amorphous In-Zn oxide (In:Zn = 5:1), In atom (bonded to 5 O; 2.64 Å from the defect) at interstitial H (charge -1; as a hydroxyl; nearest metals In at 2.6 Å, In at 2.7 Å, In at 2.7 Å, In at 3.0 Å and In at 3.1 Å) by LAK on r²SCAN geometries (remark: such values missed their lab check, which had only other elements; a learned potential made the glass; it may ionize in a larger cell; metals trap two of the electrons, and in HSE06 such forms are almost never as stable as charge +1; includes a lasting rearrangement of the glass) -> ¹¹⁵In NMR quadrupolar coupling parameter C_Q -227 MHz
amorphous In-Zn oxide (In:Zn = 1:1), In atom (bonded to 5 O at 2.09 to 2.24 Å), defect-free, quenched sample 7 by DFT (r2SCAN) (remark: such values missed their lab check, which had only other elements; a learned potential made the glass) -> ¹¹⁵In NMR quadrupolar coupling parameter C_Q 230 MHz, η (EFG) 0.29
non-crystalline In–Ga–Zn oxide with [In]:[Ga]:[Zn] = 2:1:1, In atom (with a share of the trapped electrons; neighbours O at 2.19, 2.22, 2.23 and 2.27 Å; H at 2.06 Å; nearest metal In at 2.79 Å; 1.83 Å from the defect) at an O vacancy holding one H (charge -1; as H on metal; the missing O was bonded to 3 In and 1 Zn; nearest metals In at 1.8 Å, In at 2.1 Å, Zn at 2.2 Å, In at 2.3 Å and Ga at 3.2 Å) by HSE06 on r²SCAN geometries (remark: such values missed their lab check, which had only other elements; a learned potential made the glass; it may ionize in a larger cell; metals trap two of the electrons, and in HSE06 such forms are almost never as stable as charge +1) -> ¹¹⁵In NMR quadrupolar coupling parameter C_Q -280 MHz, η (EFG) 0.42
non-crystalline In–Ga–Zn oxide with [In]:[Ga]:[Zn] = 3:2:1, In atom (bonded to 5 O; 3.56 Å from the defect) at an O vacancy (charge +2; the missing O was bonded to 4 In; nearest metals In at 2.3 Å, In at 2.4 Å, In at 2.6 Å, In at 2.7 Å and Ga at 3.3 Å) by DFT (r2SCAN) (remark: such values missed their lab check, which had only other elements; a learned potential made the glass; the structure isn't a minimum in HSE06) -> ¹¹⁵In NMR quadrupolar coupling parameter C_Q -196 MHz, η (EFG) 0.47
amorphous In-Zn oxide (In:Zn = 1:2), In atom (neighbours O at 2.11, 2.11, 2.14, 2.15 and 2.28 Å; nearest metal Zn at 3.05 Å; 2.43 Å from the defect) at an O vacancy (charge +2; the missing O was bonded to 2 In and 2 Zn; nearest metals In at 2.4 Å, In at 2.4 Å, Zn at 2.5 Å, Zn at 2.5 Å and Zn at 2.8 Å) by HSE06 on r²SCAN geometries (remark: such values missed their lab check, which had only other elements; a learned potential made the glass; includes a lasting rearrangement of the glass) -> ¹¹⁵In NMR quadrupolar coupling parameter C_Q 324 MHz, η (EFG) 0.10
non-crystalline In2O3, In atom (bonded to 5 O; 3.57 Å from the defect) at interstitial H (charge -1; as a hydroxyl; nearest metals In at 2.5 Å, In at 2.6 Å, In at 2.8 Å, In at 2.9 Å and In at 3.0 Å) by HSE06 on r²SCAN geometries (remark: such values missed their lab check, which had only other elements; a learned potential made the glass; it may ionize in a larger cell; metals trap two of the electrons, and in HSE06 such forms are almost never as stable as charge +1; includes a lasting rearrangement of the glass) -> ¹¹⁵In NMR quadrupolar coupling parameter C_Q 289 MHz
amorphous InZnO_x (In/Zn = 2/1), In atom (bonded to 6 O; 2.48 Å from the defect) at interstitial H (charge +1; as a hydroxyl; nearest metals Zn at 2.4 Å, In at 2.5 Å, Zn at 2.5 Å, In at 2.9 Å and Zn at 3.1 Å) by DFT (r2SCAN) (remark: such values missed their lab check, which had only other elements; a learned potential made the glass) -> ¹¹⁵In NMR quadrupolar coupling parameter C_Q -115 MHz, η (EFG) 0.46
amorphous InGaO_x (In/Ga = 2/1), In atom (with a share of the trapped electrons; neighbours O at 2.08, 2.11, 2.50 and 2.56 Å; nearest metal In at 2.97 Å; 1.64 Å from the defect) at an O vacancy (charge 0; the missing O was bonded to 4 In; nearest metals In at 1.6 Å, In at 2.2 Å, In at 2.2 Å, In at 2.6 Å and In at 3.6 Å) by DFT (r2SCAN) (remark: such values missed their lab check, which had only other elements; a learned potential made the glass) -> ¹¹⁵In NMR quadrupolar coupling parameter C_Q 390 MHz, η (EFG) 0.34
non-crystalline In–Ga–Zn oxide with [In]:[Ga]:[Zn] = 3:1:1, In atom (bonded to 6 O; 3.75 Å from the defect) at an O vacancy holding one H (charge +1; as H on metal; the missing O was bonded to 2 In and 2 Zn; nearest metals Zn at 1.9 Å, Zn at 1.9 Å, In at 2.1 Å, In at 2.5 Å and Zn at 3.7 Å) by DFT (r2SCAN) (remark: such values missed their lab check, which had only other elements; a learned potential made the glass; the sign means little, as η is near 1) -> ¹¹⁵In NMR quadrupolar coupling parameter C_Q 102 MHz, η (EFG) 0.91
amorphous In-Ga oxide (In:Ga = 1:1), In atom (neighbours O at 2.08, 2.10, 2.12, 2.16 and 2.17 Å; nearest metal Ga at 3.26 Å; 1.92 Å from the defect) at an O vacancy (charge +2; the missing O was bonded to 1 In and 2 Ga; nearest metals Ga at 1.8 Å, In at 1.9 Å, Ga at 2.9 Å, Ga at 3.2 Å and In at 3.7 Å) by DFT (r2SCAN) (remark: such values missed their lab check, which had only other elements; a learned potential made the glass) -> ¹¹⁵In NMR quadrupolar coupling parameter C_Q 322 MHz, η (EFG) 0.34
non-crystalline In–Ga–Zn oxide with [In]:[Ga]:[Zn] = 2:3:1, In atom (bonded to 5 O at 2.09 to 2.24 Å), defect-free, quenched sample 8 by HSE06 on r²SCAN geometries (remark: such values missed their lab check, which had only other elements; a learned potential made the glass) -> ¹¹⁵In NMR quadrupolar coupling parameter C_Q 175 MHz
amorphous InGaO_x (In/Ga = 1/2), In atom (bonded to 6 O; 3.91 Å from the defect) at an O vacancy holding one H (charge +1; as H on metal; the missing O was bonded to 2 In and 1 Ga; nearest metals Ga at 1.9 Å, In at 2.7 Å, Ga at 3.0 Å, Ga at 3.2 Å and In at 3.2 Å) by LAK on r²SCAN geometries (remark: such values missed their lab check, which had only other elements; a learned potential made the glass) -> ¹¹⁵In NMR quadrupolar coupling parameter C_Q -180 MHz
amorphous In-Ga-Zn oxide (In:Ga:Zn = 5:1:3), In atom (bonded to 5 O; 2.87 Å from the defect) at an O vacancy holding two H (charge 0; as two H on metals; the missing O was bonded to 2 In, 1 Ga and 1 Zn; nearest metals Zn at 2.1 Å, Ga at 2.1 Å, In at 2.2 Å, In at 2.3 Å and In at 3.4 Å) by DFT (r2SCAN) (remark: such values missed their lab check, which had only other elements; a learned potential made the glass; the sign means little, as η is near 1) -> ¹¹⁵In NMR quadrupolar coupling parameter C_Q -222 MHz, η (EFG) 0.98
amorphous In-Ga-Zn oxide (In:Ga:Zn = 5:1:6), In atom (bonded to 6 O at 2.10 to 2.27 Å), defect-free, quenched sample 6 by HSE06 on r²SCAN geometries (remark: such values missed their lab check, which had only other elements; a learned potential made the glass) -> ¹¹⁵In NMR quadrupolar coupling parameter C_Q -68 MHz
amorphous InZnO_x (In/Zn = 1/3), In atom (with a share of the trapped electrons; neighbours O at 2.15, 2.15, 2.23 and 2.34 Å; nearest metal Zn at 2.70 Å; 2.08 Å from the defect) at an O vacancy (charge 0; the missing O was bonded to 2 In and 1 Zn; nearest metals Zn at 1.2 Å, In at 1.9 Å, In at 2.1 Å, Zn at 3.2 Å and Zn at 3.4 Å) by LAK on r²SCAN geometries (remark: such values missed their lab check, which had only other elements; a learned potential made the glass) -> ¹¹⁵In NMR quadrupolar coupling parameter C_Q -228 MHz, η (EFG) 0.26
amorphous In-Ga-Zn oxide (In:Ga:Zn = 10:1:1), In atom (bonded to 6 O at 2.12 to 2.50 Å) (the lower in coupling of 2 such), defect-free, quenched sample 6 by DFT (r2SCAN) (remark: such values missed their lab check, which had only other elements; a learned potential made the glass) -> ¹¹⁵In NMR quadrupolar coupling parameter C_Q -245 MHz, η (EFG) 0.83
non-crystalline InGaZnO4, In atom (neighbours O at 2.10, 2.20, 2.23, 2.24 and 2.41 Å; H at 1.80 Å; nearest metal Zn at 3.09 Å; 1.8 Å from the defect) at an O vacancy with one H 3.4 Å away (charge -1; as H on metal; the missing O was bonded to 3 In and 1 Ga; the metals nearest to the vacant site are Ga at 1.5 Å, Zn at 1.9 Å, Ga at 2.2 Å, Zn at 3.2 Å and Ga at 3.3 Å) by DFT (r2SCAN) (remark: such values missed their lab check, which had only other elements; a learned potential made the glass; metals trap two of the electrons, and in HSE06 such forms are almost never as stable as charge +1) -> ¹¹⁵In NMR quadrupolar coupling parameter C_Q -290 MHz, η (EFG) 0.73
amorphous InGaO_x (In/Ga = 1/5), In atom (bonded to 6 O at 2.09 to 2.52 Å), defect-free, quenched sample 5 by DFT (r2SCAN) (remark: such values missed their lab check, which had only other elements; a learned potential made the glass) -> ¹¹⁵In NMR quadrupolar coupling parameter C_Q 243 MHz, η (EFG) 0.24
non-crystalline In–Ga–Zn oxide with [In]:[Ga]:[Zn] = 1:1:2, In atom (bonded to 5 O; to 6 O without the defect; 4.00 Å from the defect) at an O vacancy (charge +2; the missing O was bonded to 1 Ga and 2 Zn; nearest metals Zn at 2.4 Å, Zn at 2.5 Å, Ga at 3.0 Å, Zn at 3.1 Å and Ga at 3.3 Å) by DFT (r2SCAN) (remark: such values missed their lab check, which had only other elements; a learned potential made the glass) -> ¹¹⁵In NMR quadrupolar coupling parameter C_Q 174 MHz, η (EFG) 0.52
amorphous In-Ga oxide (In:Ga = 3:1), In atom (bonded to 6 O; 2.82 Å from the defect) at interstitial H (charge +1; as a hydroxyl; nearest metals In at 2.4 Å, In at 2.4 Å, In at 2.8 Å, In at 2.9 Å and In at 2.9 Å) by DFT (r2SCAN) (remark: such values missed their lab check, which had only other elements; a learned potential made the glass) -> ¹¹⁵In NMR quadrupolar coupling parameter C_Q 254 MHz, η (EFG) 0.35
non-crystalline In–Ga–Zn oxide with [In]:[Ga]:[Zn] = 4:1:1, In atom (bonded to 6 O at 2.12 to 2.41 Å), defect-free, quenched sample 7 by HSE06 on r²SCAN geometries (remark: such values missed their lab check, which had only other elements; a learned potential made the glass) -> ¹¹⁵In NMR quadrupolar coupling parameter C_Q 144 MHz
non-crystalline In–Ga–Zn oxide with [In]:[Ga]:[Zn] = 2:1:3, In atom (bonded to 6 O at 2.09 to 2.36 Å), defect-free, quenched sample 5 by DFT (r2SCAN) (remark: such values missed their lab check, which had only other elements; a learned potential made the glass) -> ¹¹⁵In NMR quadrupolar coupling parameter C_Q -207 MHz, η (EFG) 0.11
amorphous In-Ga-Zn oxide (In:Ga:Zn = 1:2:1), In atom (bonded to 6 O at 2.07 to 2.44 Å), defect-free, quenched sample 8 by HSE06 on r²SCAN geometries (remark: such values missed their lab check, which had only other elements; a learned potential made the glass; the sign means little, as η is near 1) -> ¹¹⁵In NMR quadrupolar coupling parameter C_Q -131 MHz
non-crystalline In–Ga–Zn oxide with [In]:[Ga]:[Zn] = 2:1:2, In atom (bonded to 6 O at 2.07 to 2.45 Å), defect-free, quenched sample 7 by DFT (r2SCAN) (remark: such values missed their lab check, which had only other elements; a learned potential made the glass) -> ¹¹⁵In NMR quadrupolar coupling parameter C_Q -333 MHz, η (EFG) 0.36